Calculated properties

compound	system	functional	remark	work function [eV]
PtSSe	substitutional I on the Se site (I_Se) in a sheet, 1 in 12	HSE06	doubtful: a missing or small moment may come from starting with too little spin, or none	4.99